crystal & symmetry & case & functional & work function Φ [eV] \\
\hline
orthorhombic PdNiSi$_{2}$ (0 1 0) & Pmc2$_{1}$, orthorhombic & 17.8 Å film & DFT-PBE & 4.29 \\
β-KBiS$_{2}$ (10-10) & - & 6.0 Å film & DFT-PBE & 3.03 \\
orthorhombic Nb$_{2}$AsP (0 1 0) & Imm2, orthorhombic & 6.8 Å film & DFT-PBEsol & 4.66 \\
TaMo & - & (100) film, about 10 Å thick, with Ti for the outermost Ta & vdW-DF-cx & 3.78 \\